- Ag2GeSTe2 (space group Cmc21), (010) surface, 3.6 Å film: PET-OMAD-S (machine-learned potential) γ_surf 0.2 J/m^2
- monoclinic CaScCuSe3(001) surface (space group P21/m, #11), 16.9 Å thick: r²SCAN+D3(BJ) γ_surf 0.6 J/m^2
- rhombohedral TiIr2RhAl4(11-20) surface (space group R-3m, #166), 8.5 Å thick: HSE06 (remark: not the ground state; doubtful: it includes the strain energy of another functional's geometry) γ_surf 1.8 J/m^2
- monoclinic Co3Pt2Ni4(110) surface (space group C2/m, #12), 9.7 Å thick: PBEsol γ_surf 2.7 J/m^2
- trigonal Ca2IrZn6(0001) surface (space group P-3m1, #164), 6.0 Å thick: r2SCAN γ_surf 1.0 J/m^2
- orthorhombic CoPd2Ni5(001) surface (space group Immm, #71), 22.5 Å thick: r²SCAN+rVV10 (remark: doubtful: it includes the strain energy of another functional's geometry) γ_surf 2.5 J/m^2
- hexagonal ScInS2(11-20) surface (space group P63/mmc, #194), 5.5 Å thick: PET-OMat-S (machine-learned potential) γ_surf 0.6 J/m^2
- monoclinic Cs2Cd2SnTe4(010) surface (space group C2/m, #12), 4.6 Å thick: r2SCAN γ_surf 0.2 J/m^2